{"compound": "hexagonal CePdSn", "space_group": "P-62m, hexagonal", "method": "r2SCAN", "mean Bader charge (Ce) [e]": 1.42, "mean Bader charge (Pd) [e]": -1.12, "mean Bader charge (Sn) [e]": -0.30}
{"compound": "monoclinic La2N2Te", "space_group": "C2/c, monoclinic", "method": "r2SCAN", "mean Bader charge (La) [e]": 1.76, "mean Bader charge (N) [e]": -1.14, "mean Bader charge (Te) [e]": -1.25}
{"compound": "tetragonal Ga4Ir5W", "space_group": "P4/mmm, tetragonal", "method": "r2SCAN", "mean Bader charge (W) [e]": 1.04, "mean Bader charge (Ir) [e]": -0.89, "mean Bader charge (Ga) [e]": 0.86}
{"compound": "monoclinic Ag3SbSe6Y2", "space_group": "C2/m, monoclinic", "method": "r2SCAN", "mean Bader charge (Ag) [e]": 0.42, "mean Bader charge (Y) [e]": 1.96, "mean Bader charge (Sb) [e]": 1.02, "mean Bader charge (Se) [e]": -1.04}
{"compound": "monoclinic AlCl6Rb2Tl", "space_group": "P21/c, monoclinic", "method": "r2SCAN+rVV10", "mean Bader charge (Rb) [e]": 0.88, "mean Bader charge (Tl) [e]": 0.75, "mean Bader charge (Al) [e]": 2.47, "mean Bader charge (Cl) [e]": -0.83}
{"compound": "tetragonal AgBa2Ga3In4", "space_group": "P-4m2, tetragonal", "method": "r2SCAN", "mean Bader charge (Ba) [e]": 1.24, "mean Bader charge (Ag) [e]": -0.54, "mean Bader charge (In) [e]": -0.15, "mean Bader charge (Ga) [e]": -0.45}
{"compound": "monoclinic BeFeGe2O6", "space_group": "C2/c, monoclinic", "method": "r2SCAN+U", "mean Bader charge (Be) [e]": 1.77, "mean Bader charge (Fe) [e]": 1.50, "mean Bader charge (Ge) [e]": 2.52, "mean Bader charge (O) [e]": -1.38}
{"compound": "tetragonal Pd3SSe2", "space_group": "P42/mbc, tetragonal", "method": "r2SCAN", "mean Bader charge (Pd) [e]": 0.27, "mean Bader charge (Se) [e]": -0.20, "mean Bader charge (S) [e]": -0.40}
{"compound": "orthorhombic Cu4La3Si4", "space_group": "Immm, orthorhombic", "method": "r2SCAN", "mean Bader charge (La) [e]": 1.52, "mean Bader charge (Cu) [e]": -0.44, "mean Bader charge (Si) [e]": -0.69}
{"compound": "rhombohedral BiCl8CsZn2", "space_group": "R-3, rhombohedral", "method": "r2SCAN+rVV10", "mean Bader charge (Cs) [e]": 0.89, "mean Bader charge (Bi) [e]": 1.79, "mean Bader charge (Zn) [e]": 1.17, "mean Bader charge (Cl) [e]": -0.63}
{"compound": "cubic AlBaCu", "space_group": "P213, cubic", "method": "r2SCAN", "mean Bader charge (Ba) [e]": 1.15, "mean Bader charge (Cu) [e]": -1.75, "mean Bader charge (Al) [e]": 0.60}
{"compound": "triclinic Ag3InZn", "space_group": "P-1, triclinic", "method": "r2SCAN", "mean Bader charge (Ag) [e]": -0.18, "mean Bader charge (Zn) [e]": 0.23, "mean Bader charge (In) [e]": 0.31}
{"compound": "cubic perovskite Cl3MnTl", "method": "r2SCAN+U+rVV10", "mean Bader charge (Tl) [e]": 0.81, "mean Bader charge (Mn) [e]": 1.47, "mean Bader charge (Cl) [e]": -0.76}
{"compound": "tetragonal HfInRu2", "space_group": "P4/mmm, tetragonal", "method": "r2SCAN", "mean Bader charge (Ru) [e]": -1.05, "mean Bader charge (Hf) [e]": 1.63, "mean Bader charge (In) [e]": 0.47}
{"compound": "tetragonal Co2CuMnN", "space_group": "P4/mmm, tetragonal", "method": "r2SCAN", "mean Bader charge (Mn) [e]": 0.92, "mean Bader charge (Co) [e]": 0.43, "mean Bader charge (Cu) [e]": -0.29, "mean Bader charge (N) [e]": -1.48}
{"compound": "trigonal Al2CuNi3Ti2", "space_group": "P3m1, trigonal", "method": "r2SCAN", "mean Bader charge (Ti) [e]": 1.46, "mean Bader charge (Ni) [e]": -1.73, "mean Bader charge (Cu) [e]": -1.22, "mean Bader charge (Al) [e]": 1.74}
{"compound": "tetragonal Pd14ScTa", "space_group": "P4/mmm, tetragonal", "method": "r2SCAN", "mean Bader charge (Sc) [e]": 1.66, "mean Bader charge (Ta) [e]": 1.67, "mean Bader charge (Pd) [e]": -0.24}
{"compound": "orthorhombic IrNiW2", "space_group": "Pmmm, orthorhombic", "method": "r2SCAN", "mean Bader charge (W) [e]": 0.67, "mean Bader charge (Ni) [e]": -0.28, "mean Bader charge (Ir) [e]": -1.07}
{"compound": "K3FeAs2O6", "space_group": "P-3m1", "method": "r2SCAN+U", "mean Bader charge (K) [e]": 0.84, "mean Bader charge (Fe) [e]": 1.99, "mean Bader charge (As) [e]": 1.66, "mean Bader charge (O) [e]": -1.30}
{"compound": "orthorhombic Na7O6P", "space_group": "Ibam, orthorhombic", "method": "r2SCAN", "mean Bader charge (Na) [e]": 0.85, "mean Bader charge (P) [e]": 3.83, "mean Bader charge (O) [e]": -1.63}
{"compound": "tetragonal Ge3La2PtRh4", "space_group": "P-4m2, tetragonal", "method": "r2SCAN", "mean Bader charge (La) [e]": 1.63, "mean Bader charge (Rh) [e]": -0.68, "mean Bader charge (Pt) [e]": -0.74, "mean Bader charge (Ge) [e]": 0.06}
{"compound": "tetragonal Al4IrSi2Y", "space_group": "P4/mmm, tetragonal", "method": "r2SCAN", "mean Bader charge (Y) [e]": 1.68, "mean Bader charge (Ir) [e]": -5.07, "mean Bader charge (Al) [e]": 1.90, "mean Bader charge (Si) [e]": -2.11}
{"compound": "tetragonal CuNi12Zn3", "space_group": "P4/mmm, tetragonal", "method": "r2SCAN", "mean Bader charge (Ni) [e]": -0.08, "mean Bader charge (Cu) [e]": 0.05, "mean Bader charge (Zn) [e]": 0.32}
{"compound": "trigonal Ca3Ga3Ge3O14", "space_group": "P321, trigonal", "method": "r2SCAN", "mean Bader charge (Ca) [e]": 1.66, "mean Bader charge (Ga) [e]": 1.97, "mean Bader charge (Ge) [e]": 2.45, "mean Bader charge (O) [e]": -1.30}
{"compound": "orthorhombic H7O8P3U", "space_group": "P212121, orthorhombic", "method": "r2SCAN", "mean Bader charge (U) [e]": 3.14, "mean Bader charge (H) [e]": -0.37, "mean Bader charge (P) [e]": 3.43, "mean Bader charge (O) [e]": -1.35}
{"compound": "filled skutterudite Fe4NpP12", "method": "r2SCAN", "mean Bader charge (Np) [e]": 1.66, "mean Bader charge (Fe) [e]": 0.26, "mean Bader charge (P) [e]": -0.22}
{"compound": "triclinic C12H12Cl4N2Pd", "space_group": "P-1, triclinic", "method": "r2SCAN+rVV10", "mean Bader charge (N) [e]": -1.36, "mean Bader charge (H) [e]": 0.20, "mean Bader charge (Pd) [e]": 0.68, "mean Bader charge (C) [e]": 0.17, "mean Bader charge (Cl) [e]": -0.57}
{"compound": "rhombohedral K2O9Si3Sn", "space_group": "R3, rhombohedral", "method": "r2SCAN", "mean Bader charge (K) [e]": 0.89, "mean Bader charge (Sn) [e]": 2.68, "mean Bader charge (Si) [e]": 3.32, "mean Bader charge (O) [e]": -1.60}
{"compound": "C12H9ClN2O4", "space_group": "P-1", "method": "r2SCAN+rVV10", "mean Bader charge (C) [e]": 0.17, "mean Bader charge (H) [e]": 0.15, "mean Bader charge (O) [e]": -1.05, "mean Bader charge (N) [e]": -1.28, "mean Bader charge (Cl) [e]": 3.30}
{"compound": "orthorhombic Al5Ca3", "space_group": "Cmcm, orthorhombic", "method": "r2SCAN", "mean Bader charge (Ca) [e]": 1.32, "mean Bader charge (Al) [e]": -0.79}
{"compound": "cubic OsPtSc2", "space_group": "Fm-3m, cubic", "method": "r2SCAN", "mean Bader charge (Sc) [e]": 1.61, "mean Bader charge (Os) [e]": -1.55, "mean Bader charge (Pt) [e]": -1.67}
{"compound": "orthorhombic Ag2Au3Pd3", "space_group": "Immm, orthorhombic", "method": "r2SCAN", "mean Bader charge (Pd) [e]": 0.02, "mean Bader charge (Ag) [e]": 0.19, "mean Bader charge (Au) [e]": -0.15}